{"formula": "clean β-Ga2O3(010)", "case": "reaction GaCl3(py)2* + 3 H* (on O) → Ga vacancy holding 3 H + GaCl3(py)2(g) (py = pyridine) at a top Ga atom (originally bonded to 3 O), 1.37 nm² cell", "xc": "HSE06-D3(BJ)//r2SCAN+rVV10", "remark": "not checked against measurements; a state may be metastable; crowded by its periodic images; the surface is metastable, as it has a lower form", "energy change on desorption of the etch product [eV]": 3.18}
{"formula": "amorphous HfO2 with 6.7 F/nm²", "case": "reaction Hf(py)2* + 4 F* → Hf vacancy + HfF4(py)2(g) (py = pyridine) at a top Hf atom (originally bonded to 5 F and 1 O), 1.19 nm² cell", "xc": "HSE06-D3(BJ)//r2SCAN+rVV10", "remark": "not checked against measurements; a state may be metastable; one patch of a glass that a learned potential made; the surface is metastable, as it has a lower form", "energy change on desorption of the etch product [eV]": 4.35}
{"formula": "HfF4 (amorphous)", "case": "reaction HfI3* + F* → Hf vacancy + HfFI3(g) at a top Hf atom (originally bonded to 6 F), 1.39 nm² cell", "xc": "ωB97M-V//r2SCAN+rVV10", "remark": "not checked against measurements; a state may be metastable; one site of one small amorphous model", "energy change on desorption of the etch product [eV]": 2.74}
{"formula": "bare bixbyite In2O3(111)", "case": "reaction InCl3(CH3CN)2* + 3 H* (on O) → In vacancy holding 3 H + InCl3(CH3CN)2(g) at a top In atom (originally bonded to 5 O), 1.78 nm² cell", "xc": "RPBE//r2SCAN+rVV10", "remark": "not checked against measurements; a state may be metastable", "energy change on desorption of the etch product [eV]": 0.78}
{"formula": "AlF3 (amorphous)", "case": "reaction Al(PMe3)* + 3 F* → Al vacancy + AlF3(PMe3)(g) at a top Al atom (originally bonded to 5 F), 1.39 nm² cell", "xc": "rev-vdW-DF2//r2SCAN+rVV10", "remark": "not checked against measurements; a state may be metastable; one site of one small amorphous model", "energy change on desorption of the etch product [eV]": 3.26}
{"formula": "β-ZrF4 (100) facet", "case": "reaction ZrBr4* → Zr vacancy + ZrBr4(g) at a top Zr atom (originally bonded to 6 F), 1.54 nm² cell", "xc": "HSE06-D3(BJ)//r2SCAN+rVV10", "remark": "not checked against measurements; a state may be metastable", "energy change on desorption of the etch product [eV]": 1.82}
{"formula": "(100) facet of δ-ZnCl2", "case": "reaction Zn(CH3)* + Cl* → Zn vacancy + ZnCl(CH3)(g) at a top Zn atom (originally bonded to 4 Cl), 1.82 nm² cell", "xc": "HSE06-D3(BJ)//r2SCAN+rVV10", "remark": "not checked against measurements; a state may be metastable", "energy change on desorption of the etch product [eV]": 1.77}
{"formula": "surface-fluorinated α-Al2O3(0001), 15.3 F nm⁻²", "case": "reaction Al(hfac)* + 2 F* → Al vacancy + AlF2(hfac)(g) at a top Al atom (originally bonded to 3 O and 3 F), 1.37 nm² cell", "xc": "rev-vdW-DF2//r2SCAN+rVV10", "remark": "not checked against measurements; a state may be metastable", "energy change on desorption of the etch product [eV]": 1.45}